DFT results

A (210)-oriented surface of Zn$_{4}$SeS$_{3}$ (P$\bar{4}$3m, No. 215) was studied in r²SCAN, where its γ$_{surf}$ equals 0.87 J/m². A (310)-oriented surface of Cu$_{4}$Li (I4/m, No. 87) was studied in r²SCAN, where its γ$_{surf}$ equals 1.37 J/m². A (0001)-oriented surface of ZnHf$_{2}$N (P6$_{3}$/mmc, No. 194) was studied in PBEsol, where its γ$_{surf}$ equals 1.86 J/m². Within r²SCAN, a (100)-oriented surface of Ca$_{4}$NaB$_{3}$N$_{6}$ (Im$\bar{3}$m, No. 229) is found to have a γ$_{surf}$ of 1.30 J/m². The (01-13) surface of GaAlN2 (P3m1) was studied in r²SCAN+rVV10, where its γ$_{surf}$ equals 2.94 J/m². Within r²SCAN+rVV10, a (103)-oriented surface of defect chalcopyrite Ga$_{2}$ZnTe$_{4}$ (I$\bar{4}$, No. 82) is found to have a γ$_{surf}$ of 0.53 J/m². A (109)-oriented surface of Zn$_{2}$V (I4/mmm, No. 139) was studied in r²SCAN, where its γ$_{surf}$ equals 1.66 J/m². Within r²SCAN, a (103)-oriented surface of Zn$_{3}$MgSe$_{4}$ (I$\bar{4}$2m, No. 121) is found to have a γ$_{surf}$ of 0.57 J/m². Within r²SCAN, a (10$\bar{1}$2)-oriented surface of Pb$_{3}$Y$_{5}$ (P6$_{3}$/mcm, No. 193) is found to have a γ$_{surf}$ of 0.98 J/m². Within r²SCAN, a (211)-oriented surface of Hg$_{2}$Ca$_{3}$ (P4/mbm, No. 127) is found to have a γ$_{surf}$ of 0.65 J/m². Within r²SCAN, a (11$\bar{2}$3)-oriented surface of Ni$_{16}$MgCa$_{2}$ (R3m, No. 160) is found to have a γ$_{surf}$ of 1.81 J/m². Within r²SCAN, a (111)-oriented surface of W$_{4}$Ti (C2/m, No. 12) is found to have a γ$_{surf}$ of 3.19 J/m².